Computed values

At the SevenNet-0 (machine-learned potential) level, a neutral V(Te) center (site 2 of 7) in Zn₈SeTe₇ (P3m1) (48-atom host supercell, chemical potentials taken from the elemental phases) shows an E_f of 2.68 eV.
According to HSE06 hybrid DFT, the (11-20) surface of Zn5S2SeTe2 (R3m) (4.0 Å film) has a ⟨dNN⟩ of 2.379 Å, a distance between the top and bottom atomic planes of the slab of 2.930 Å and a separation of the closest pair of atoms of 2.253 Å.
At the HSE06 hybrid DFT level, PdIr₂Y₄ (R3̄m) shows a density of states within about 0.4 eV of the Fermi energy of 0.421 states/eV per atom.
According to GGA-PBEsol, the Ni₃Pd₂Co₂(112̄0) surface (R3m) (d_slab = 6.4 Å) has a work function φ of 4.65 eV.